First-principles data

AuGdLa2O6 in P-1, no. 2; r2SCAN; EFG tensor eigenvalue V_zz for Au: 12.9 ×10²¹ V/m²; quadrupole asymmetry parameter for gold: 0.15; magnitude of the Au quadrupole coupling constant: 171 MHz; highest NQR transition frequency for Au: 85.9 MHz
IrCo5Cr2 in Amm2, no. 38; r2SCAN; EFG tensor eigenvalue V_zz for Ir: 11.7 ×10²¹ V/m²; quadrupole asymmetry parameter for iridium: 0.11; magnitude of the Ir quadrupole coupling constant: 231 MHz; highest NQR transition frequency for Ir: 116 MHz
OsNiLuSi2 in I-4m2, no. 119; r2SCAN; EFG tensor eigenvalue V_zz for Os: -7.09 ×10²¹ V/m²; quadrupole asymmetry parameter for osmium: 0.00; magnitude of the Os quadrupole coupling constant: 147 MHz; highest NQR transition frequency for Os: 73.7 MHz
Pt4Pd3Ta in I4/mmm, no. 139; r2SCAN; EFG tensor eigenvalue V_zz for Pt: -7.12 ×10²¹ V/m²; quadrupole asymmetry parameter for platinum: 0.16
Al2AuPd9 in P4/mmm, no. 123; r2SCAN; EFG tensor eigenvalue V_zz for Au: 3.61 ×10²¹ V/m²; quadrupole asymmetry parameter for gold: 0.00; magnitude of the Au quadrupole coupling constant: 47.7 MHz; highest NQR transition frequency for Au: 23.9 MHz
CuAuSb in P4/nmm; r2SCAN; EFG tensor eigenvalue V_zz for Au: -3.84 ×10²¹ V/m²; quadrupole asymmetry parameter for gold: 0.00; magnitude of the Au quadrupole coupling constant: 50.8 MHz; highest NQR transition frequency for Au: 25.4 MHz
Pt5RuHf2 in Pbam, no. 55; r2SCAN; EFG tensor eigenvalue V_zz for Ru: -3.11 ×10²¹ V/m²; quadrupole asymmetry parameter for ruthenium: 0.05; magnitude of the Ru quadrupole coupling constant: 34.6 MHz; highest NQR transition frequency for Ru: 10.4 MHz
GaPt3La2Ge4 in P-4m2, no. 115; r2SCAN; EFG tensor eigenvalue V_zz for La: 4.22 ×10²¹ V/m²